Computed values

rev-vdW-DF2 predicts that a 3-atom Zn cluster on Si(100)-(2×1):H with one H on each dimer atom (lowest form found, unreacted with the surface) (remark: the same calculation in r2SCAN+rVV10 missed its lab check) has a binding energy per atom relative to isolated adatoms (positive = bound) of 0.10 eV, a detachment energy of one atom to an isolated adatom of 0.21 eV, an energy per atom above the bulk-metal reference of 0.85 eV and a per-atom atomization energy of the supported cluster, to free atoms and the bare surface of 0.25 eV.